{"formula": "SiC (silicon carbide)", "case": "vacancy-mediated N diffusion on the Si sublattice, 4H, +1 charge state", "xc": "RPA+ on HSE06's orbitals", "remark": "In r2SCAN a form with the empty site further from the guest, or the host further rearranged, lies up to 0.9 eV below the lowest compact form; In r2SCAN the search met a form with two or more host atoms on other elements' sites, 7.3 eV under the path's top; The program warned of excitonic_instability at the lowest form or on the highest hop, so an electronic state may not be the lowest; At the highest saddle the closed shell isn't the lowest electronic state; In earlier runs, with structures that HSE06 relaxed itself, its barrier was 7.64 eV, so r2SCAN's may not suit this or the later methods; HSE06's gap at that k-point is only 0.31 eV in one structure, and the RPA is unsure at small gaps; The program warned of excitonic_instability and gap_may_close; this method missed its lab check", "ΔEm for migration in the (0 0 1) plane [eV]": 6.62}
{"formula": "cesium copper sulfide CsCu₃S₂", "sg": "P3̄m1", "case": "(101̄3) slab, a half layer of CsCu₂ termination above S, from the bulk band edges", "xc": "DFT-HSE06", "conduction band minimum below the vacuum level [eV]": 2.61}